Calculated properties

| crystal | space group | method | result |
|---|---|---|---|
| InIr₅Mg₆ | Cmmm | r²SCAN | states at the Fermi level 0.29 per eV per atom |
| MgAg₃K₃Br₈ | R3̄m | r2SCAN+rVV10 | hole mass (in the ab plane) 2.0 m_e; hole mass (along c) 6.0 m_e |